- CuBiO<sub>3</sub> (100) surface in #62, 13.2-Å-thick slab: DFT (r2SCAN) theoretical energy gap 0.00 eV
- wurtz-stannite Cu<sub>2</sub>ZnSiS<sub>4</sub>, cadmium dopant on a zinc site, 1/4 substitution: DD-PBE0 theoretical maximum gap around the Fermi energy 2.454 eV, theoretical energy separation between the highest filled and lowest empty states 2.454 eV; vs measured: undoped Cu2ZnSiS4 (orthorhombic, wurtzite-derived, Pmn21): band gap = 2.94 eV
- ordered Hf<sub>0.75</sub>Ti<sub>0.25</sub>S<sub>1.75</sub>Se<sub>0.25</sub> in #8, neutral vacant sulfur site (site 6 of 7), supercell size: 36 atoms, reference: pure elements: r2SCAN+rVV10 (remark: doubtful: it includes the strain energy of another functional's geometry) ΔE<sub>f</sub> 3.46 eV
- Cd5OS4 in I-4m2, Te substituting for S (site 2 of 2), 1 in 12: hybrid DFT (HSE06) substitution energy 0.79 eV
- SrAgCrSe3 in P21/m, neutral Se-on-Ag antisite, 24-atom cell: hybrid DFT (HSE06) (remark: doubtful: the moment doesn't fit the electron count, so bands are partly filled on this k-mesh) theoretical energy separation between the highest filled and lowest empty states 0.000 eV, net spin magnetization integrated over the cell 12 μB, max. atomic spin moment m<sub>s</sub> 3.275 μB
- NaMgSO<sub>4</sub>F in #15, neutral vacant oxygen site (site 1 of 2), supercell size: 32 atoms, reference: pure elements: DFT (PBEsol) ΔE<sub>f</sub> 3.16 eV
- HfFe4Pd in F-43m, neutral Pd-on-Hf antisite, 24-atom cell: DFT (PBEsol) average DOS within approximately ±0.4 eV of the Fermi level 0.991 states/eV per atom, spin polarisation in the vicinity of the Fermi level -18.19 %, net spin magnetization integrated over the cell 31.81 μB, max. atomic spin moment m<sub>s</sub> 2.036 μB
- γ′-TiCo<sub>3</sub>, germanium dopant on a titanium site, 1/8 substitution: DFT (r2SCAN) (remark: doubtful) average DOS within approximately ±0.4 eV of the Fermi level 0.827 states/eV per atom, spin polarisation in the vicinity of the Fermi level -73.63 %, max. atomic spin moment m<sub>s</sub> 1.327 μB
- Pd<sub>8</sub>Si<sub>2</sub>S in #2, neutral palladium antisite on the silicon site, calculated in a cell of 33 atoms: r2SCAN+D3(BJ) average DOS within approximately ±0.4 eV of the Fermi level 0.461 states/eV per atom
- Co<sub>2</sub>Ni<sub>2</sub>InSb (11-20) surface in #187, 8.5-Å-thick slab: DFT (r2SCAN) (remark: not the ground state) total magnetic moment per atom 0.75 μB per atom
- wurtzite-stannite Ag<sub>2</sub>ZnSiS<sub>4</sub>, boron dopant on a silicon site, 1/4 substitution: r2SCAN+D3(BJ)-ATM substitution energy 1.76 eV
- ordered ZnS<sub>0.2</sub>Se<sub>0.6</sub>Te<sub>0.2</sub> (11-20) surface in #160, 8.0-Å-thick slab: DFT (r2SCAN) E<sub>vac</sub> − E<sub>VBM</sub> 5.81 eV
- Ti<sub>6</sub>PdIn in #200, platinum dopant on a palladium site, 1/4 substitution: r2SCAN+rVV10 substitution energy -1.37 eV
- Sr2GdRuO6 in P21/c, neutral Ru vacancy, 40-atom cell, from the pure elements: DFT (PBEsol) (remark: not the ground state) ΔE<sub>f</sub> 7.80 eV
- Sb<sub>5</sub>Se<sub>5</sub>S<sub>2</sub> (100) surface in #12, 19.7-Å-thick slab: PET-OMat-S (machine-learned potential) E<sub>surf</sub> 0.22 J/m^2
- Ba<sub>2</sub>GaTe<sub>4</sub> in #11: DFT (r2SCAN) cell parameter a 8.190 Å, unit-cell parameter b 6.769 Å, c lattice constant 9.895 Å